Computed values

HSE06 on r²SCAN geometries gives an O atom (bonded to 1 In and 2 Ga at 1.82 to 2.35 Å) in low-density amorphous InGaZnO4 (4.75 g/cm³) (defect-free, quenched sample 8) (remark: such values missed their lab check; a learned potential made the glass) a quadrupole coupling C_Q of ¹⁷O of 4.96 MHz.